DFT results

## Ca$_{5}$Mg (P4/mmm, tetragonal)
DFT (LDA) results
E$_{f}$: -0.04 eV/atom

## Sr$_{3}$Pd$_{2}$As$_{3}$ (Cmcm, orthorhombic)
DFT (r2SCAN) results
E$_{f}$: -1.12 eV/atom

## In$_{3}$Te$_{2}$ (R-3m, rhombohedral)
DFT (r2SCAN) results
remark: doubtful: it includes the strain energy of another functional's geometry
E$_{f}$: -0.34 eV/atom

## Al$_{4}$TeS$_{3}$ (Pm-3m, cubic)
MS2 results
remark: doubtful: it includes the strain energy of another functional's geometry
E$_{f}$: -0.39 eV/atom

## In$_{2}$NSb (Pmc2$_{1}$, orthorhombic)
LAK results
remark: doubtful: it includes the strain energy of another functional's geometry
E$_{f}$: 0.02 eV/atom

## SnSiO$_{4}$ (Cc, monoclinic)
MACE-MPA-0+D3(BJ) (machine-learned potential) results
E$_{f}$: -2.22 eV/atom

## MoW$_{3}$Os$_{2}$Te$_{8}$ (P1, triclinic)
DFT (r2SCAN) results
E$_{f}$: -0.19 eV/atom

## MgHf$_{2}$O$_{5}$ (Cmcm, orthorhombic)
LAK results
remark: doubtful: it includes the strain energy of another functional's geometry
E$_{f}$: -3.70 eV/atom

## Cs2KI3 (P-3m1)
PET-OMat-S (machine-learned potential) results
E$_{f}$: -1.64 eV/atom

## Mo$_{2}$Re$_{2}$S$_{5}$Te$_{3}$ (Pm, monoclinic)
r²SCAN+rVV10+SOC results
remark: doubtful: it includes the strain energy of another functional's geometry
E$_{f}$: -0.48 eV/atom

## CaTl$_{2}$Br$_{4}$ (C2/m, monoclinic)
DFT (r2SCAN) results
E$_{f}$: -1.66 eV/atom

## Y$_{3}$Fe$_{4}$Ga$_{4}$ (I-43m, cubic)
hybrid DFT (HSE06) results
remark: doubtful: it includes the strain energy of another functional's geometry
E$_{f}$: -0.19 eV/atom

## ScPt3Al2 (P63/mmc)
DFT (r2SCAN) results
E$_{f}$: -1.25 eV/atom

## Na$_{2}$HfI$_{6}$ (R-3, rhombohedral), nanosheet, 1 layer thick
rev-vdW-DF2 results
E$_{f}$: -1.31 eV/atom

## TiTaW$_{2}$ (Imm2, orthorhombic)
PET-OMat-S (machine-learned potential) results
E$_{f}$: -0.06 eV/atom

## Hf$_{2}$Au$_{2}$In (P4$_{2}$/mnm, tetragonal)
r²SCAN+rVV10 results
E$_{f}$: -0.53 eV/atom

## Hf$_{4}$Ru$_{5}$Sn (P4/mmm, tetragonal)
DFT (PBEsol) results
E$_{f}$: -0.66 eV/atom

## NiCu$_{2}$Si (I-4m2, tetragonal)
DFT (PBEsol) results
E$_{f}$: -0.24 eV/atom

## NbV$_{2}$Ir$_{5}$ (Amm2, orthorhombic)
DFT (LDA) results
remark: doubtful: it includes the strain energy of another functional's geometry
E$_{f}$: -0.51 eV/atom

## Mg$_{3}$Zn$_{2}$In (P4/mmm, tetragonal)
PBEsol+D3(BJ) results
remark: doubtful: it includes the strain energy of another functional's geometry
E$_{f}$: -0.08 eV/atom

## Cs$_{2}$KRbSe$_{6}$ (Cm, monoclinic)
hybrid DFT (HSE06) results
E$_{f}$: -0.91 eV/atom

## Ca$_{2}$IrPtSn$_{4}$ (Amm2, orthorhombic)
WC results
remark: doubtful: it includes the strain energy of another functional's geometry
E$_{f}$: -0.69 eV/atom

## Ba2YSnO6 (Fm-3m, no. 225)
MACE-MPA-0 (machine-learned potential) results
E$_{f}$: -2.65 eV/atom

## Sr2Ir2Si5Ge (Amm2)
DFT (PBEsol) results
E$_{f}$: -0.65 eV/atom